Simulation summary

monoclinic Al2Si2S5O (Cm, #8) by SevenNet-0 (machine-learned potential) → polycrystalline transverse sound velocity 3.378 km s⁻¹, θD from the mean sound velocity 425.1 K
orthorhombic Ca4N2Se (Cmcm, #63) by DFT (PBEsol) → polycrystalline transverse sound velocity 3.420 km s⁻¹, θD from the mean sound velocity 422.4 K
Sr2Zn4AlGaGe2 (Amm2) by PET-OMat-S (machine-learned potential) → polycrystalline transverse sound velocity 2.535 km s⁻¹, θD from the mean sound velocity 303.1 K
rhombohedral VMo2P3 (R32, #155) by PET-OMAD-S (machine-learned potential) → polycrystalline transverse sound velocity 4.239 km s⁻¹, θD from the mean sound velocity 585.7 K
CdPb3SSeTe2 (Cm) by DFT-LDA → polycrystalline transverse sound velocity 1.649 km s⁻¹, θD from the mean sound velocity 177.3 K
monoclinic Hg3Zn3Se2S2Te2 (Cm, #8) by DFT (PBEsol) → polycrystalline transverse sound velocity 1.689 km s⁻¹, θD from the mean sound velocity 190.3 K
CdHgZn2Te2Se2 (Cm) by DFT (PBEsol) → polycrystalline transverse sound velocity 1.709 km s⁻¹, θD from the mean sound velocity 187.8 K
orthorhombic Li2CdSnTe2Se2 (Fmm2, #42) by DFT (PBEsol) → polycrystalline transverse sound velocity 1.535 km s⁻¹, θD from the mean sound velocity 167.8 K
triclinic In6N2P2SbAs (P1, #1) by PET-MAD-S 1.6 (machine-learned potential) → polycrystalline transverse sound velocity 2.356 km s⁻¹, θD from the mean sound velocity 274.3 K
tetragonal K2Na2Cd4Bi3As (I4mm, #107) by DFT (PBEsol) → polycrystalline transverse sound velocity 1.245 km s⁻¹, θD from the mean sound velocity 134.5 K
tetragonal Sc8SiC5 (I-4, #82) by DFT (PBEsol) → polycrystalline transverse sound velocity 4.180 km s⁻¹, θD from the mean sound velocity 570.1 K
orthorhombic ZrVCo (Imma, #74) by DFT (PBEsol) → polycrystalline transverse sound velocity 2.803 km s⁻¹, θD from the mean sound velocity 384.3 K